Simulation summary

AlGaIn2P4 [P1], P1-ordered, unlike-pair fraction 58% by SevenNet-l3i5+D3(BJ) (machine-learned potential) => energy relative to the Cm ordering with 46% unlike pairs -12.28 meV per atom
ordered SnS0.75Se1.25 [Cm], Cm-ordered, unlike-pair fraction 50% by PET-OMat-S+D3(BJ) (machine-learned potential) => energy relative to the Cm ordering with 46% unlike pairs 1.515 meV per atom